Crystal & Symmetry & System & Functional & Result \\
\hline
AlGe5 & Pmma & no spin & r2SCAN & calculated bandgap 0.00 eV \\
B4 Ni4 Sr1 & P4$_{2}$/n, No. 86 & - & r2SCAN & volume per atom 10.8 Å³ per atom \\
F8 Mn2 Na8 O3 Zn1 & P3m1, No. 156 & - & HSE06 & calculated lowest direct bandgap 1.97 eV; density ρ 3.34 g/cc; E$_{hull}$ (compound itself excluded from the hull) 26 meV/atom \\
CsRb4GeO3(NH)(NH2) & P-1 & - & G0W0 with the Bethe-Salpeter equation (from r²SCAN) & calculated optical band gap (G0W0-BSE) 3.14 eV; lowest direct exciton energy (G0W0+BSE) 3.15 eV; calculated excitonic binding energy entering the optical bandgap 0.77 eV \\
H2 Hf1 N4 Ta2 & P-3m1, No. 164 & - & r2SCAN & calculated lowest direct bandgap 0.81 eV \\
Ni1 Se5 Y2 Zn1 & Cmc2$_{1}$, No. 36 & - & r²SCAN+rVV10 & volume per atom 21.3 Å³ per atom \\
PdTiO3 & Cmmm & - & HSE06 & net magnetic moment μ 0.00 Bohr magnetons per atom \\
Ca1 F11 In4 Na15 O9 & Pm, No. 6 & - & r2SCAN & net magnetic moment μ 0.00 Bohr magnetons per atom \\